Task: estimate the DFT (r2SCAN) result for Cu3AlS4 (I-42m).
Answer: lattice parameter a 5.207 angstrom, lattice parameter c 10.56 angstrom, density 4.011 g/cm3 and average nearest-neighbor distance ⟨d_NN⟩ 2.265 angstrom

Q: What does DFT (r2SCAN) give for the barium zinc oxide BaZn2O3 (Immm)?
A: The lattice parameter a is 3.531 angstrom, the cell length b is 4.310 angstrom, the lattice parameter c is 10.47 angstrom, the density is 6.588 g/cm3, the average nearest-neighbor distance ⟨d_NN⟩ is 2.131 angstrom and the avg. distance from Zn to its 5 NNs is 2.078 angstrom.

Task: estimate the DFT (r2SCAN) result for Al3PAs2 (I-4m2) (-1% (001) biaxial strain).
Answer: lattice parameter a 3.927 angstrom, lattice parameter c 16.97 angstrom, density 3.322 g/cm3, average nearest-neighbor distance ⟨d_NN⟩ 2.411 angstrom, shortest As–neighbor distance in the first coordination shell 2.438 angstrom and maximum first-shell As–neighbour separation r_max 2.438 angstrom

Q: What does DFT (r2SCAN) give for Al2BP3 (I-4m2)?
A: The lattice parameter a is 3.609 angstrom, the lattice parameter c is 16.01 angstrom, the density is 2.512 g/cm3, the average nearest-neighbor distance ⟨d_NN⟩ is 2.208 angstrom, the shortest B–neighbor distance in the first coordination shell is 2.103 angstrom and the maximum first-shell B–neighbour separation r_max is 2.103 angstrom.